Simulation summary

Formula  Method  Remark  Result
gas-phase abstraction Ni(EtCp)2 + CH3 → Ni(cyclo[C(CHCH3)CHCHCHCH])(EtCp) + CH4  transition-state theory with Eckart tunneling on ωB97M-V//ωB97X-D3(BJ)  not checked against measurements; spin-contaminated; part of the path wasn't followed, so the barrier may be higher  log10 of the fraction of collisions leading to reaction at 100 °C (high-pressure limit) -8.1; log10 of the fraction of collisions leading to reaction at 200 °C (high-pressure limit) -7.4; log10 of the fraction of collisions leading to reaction at 300 °C (high-pressure limit) -6.9; log10 of the fraction of collisions leading to reaction at 400 °C (high-pressure limit) -6.5
AlCl₂F* → AlClF* + Cl* step on Al-terminated D0₂₃-ZrAl₃(110)  RPBE//rev-vdW-DF2  -  activation energy (E$_{a}$) relative to the adsorbed reactant state 0.17 eV; E$_{TS}$ − E(gas-phase reactant) -1.38 eV